Calculated properties

Calculations on an O vacancy with added N (charge -1; 0.8 Å into the orthorhombic Hf0.5Zr0.5O2 from the interface; nearest its centre are N at 0.0 Å, Zr at 2.0 Å and Hf at 2.0 Å) in a stack of Hf$_{0.5}$Zr$_{0.5}$O$_{2}$ (orthorhombic, (100) orientation) on SiO$_{2}$ (amorphous) with PBEsol on HSE06 geometries (remark: atoms' shifts narrowly missed their lab check; one small model of the interface; the alloy is an ordered stand-in) yield an initial-state Zr 3d XPS shift produced by the defect at a single atomic site 2.0 Å from its center of -0.72 eV, an initial-state Hf 4f XPS shift produced by the defect at a single atomic site 2.0 Å from its center of -0.71 eV, an initial-state Hf 4f XPS shift produced by the defect at a single atomic site 2.6 Å from its center of -0.19 eV, a defect-induced O 1s BE shift without final-state effects (one atom 2.7 Å from the defect center, 3rd highest signed value of the 3 site types there) of -0.40 eV, a defect-induced chemical shift of the oxygen 1s binding energy (initial state, one atom, 2nd highest value among 3 environments at 2.7 Å from the defect centre) of -0.28 eV and an initial-state O 1s BE shift due to the defect for the atom with the highest of 3 distinct values 2.7 Å from its center of -0.21 eV.